Q: What does DFT-PBEsol give for B<sub>4</sub>NiW<sub>3</sub> [Cm, monoclinic]?
A: The isotropic aggregate V<sub>S</sub> is 3.088 km s⁻¹ and the Debye characteristic temperature from elastic data is 479.3 K.

Task: estimate the DFT-PBEsol result for AsBiGa<sub>2</sub>O<sub>8</sub> [Cmmm, orthorhombic].
Answer: Hill shear modulus 88.95 GPa, modulus of elasticity (Hill average) 229.5 GPa, ν<sub>VRH</sub> 0.290, longitudinal sound velocity v<sub>l</sub> (polycrystalline) 6.492 km s⁻¹, isotropic aggregate V<sub>S</sub> 3.529 km s⁻¹ and Debye characteristic temperature from elastic data 532.2 K

Q: What does DFT-PBEsol give for In<sub>3</sub>IrRhTi<sub>3</sub> [P-6, hexagonal]?
A: The average volume per atom is 17 Å^3/atom.

Q: What does r2SCAN+SOC give for BeCuAgGeTe4 [I-4]?
A: The DOS within ~0.4 eV of E<sub>F</sub> is 0.224 states/eV per atom and the energy of mixing ΔE<sub>mix</sub> (reference states: BeCu<sub>2</sub>GeTe<sub>4</sub> and BeAg<sub>2</sub>GeTe<sub>4</sub>, both in space group I-42m) is 6.694 meV/atom.

Q: What does DFT-r2SCAN give for Hg<sub>3</sub>K<sub>6</sub>O [C2/m, monoclinic]?
A: The average volume per atom is 37 Å^3/atom.

Task: estimate the PET-OMAD-S (machine-learned potential) result for P<sub>2</sub>ScY<sub>2</sub>Zr [Immm, orthorhombic] ((001) in-plane biaxial strain of -0.8%) (remark: without LO-TO splitting).
Answer: ω<sub>max</sub>(Γ) 275 cm^-1

Task: estimate the DFT-r2SCAN result for AgF2H [P63/mmc] (remark: doubtful: two programs disagree under PBEsol).
Answer: unit-cell edge length a 3.712 Å and c lattice constant 9.371 Å

Task: estimate the rVV10 result for Ge<sub>2</sub>Sb<sub>2</sub>SnTe<sub>6</sub> [R3m, rhombohedral] (at p = 2 GPa).
Answer: softest optical mode frequency at q = 0 (negative if unstable) 28.56 cm^-1

Task: estimate the SevenNet-0 (machine-learned potential) result for Al<sub>2</sub>Cu<sub>2</sub>SSe<sub>3</sub> [C2, monoclinic].
Answer: isotropic aggregate V<sub>S</sub> 2.374 km s⁻¹ and Debye characteristic temperature from elastic data 286.2 K

Task: estimate the r2SCAN+D3(BJ)-ATM result for Ca3ZnO4 [Pm] (remark: without LO-TO splitting).
Answer: ω<sub>max</sub>(Γ) 525 cm^-1

Task: estimate the PET-OMAD-S (machine-learned potential) result for CsKAuP [P21/m] (at 1 GPa).
Answer: average volume per atom 29 Å^3/atom

Task: estimate the DFT-HSE06 result for Si<sub>3</sub>Sn [P3m1, trigonal].
Answer: theoretical energy band gap 0.5 eV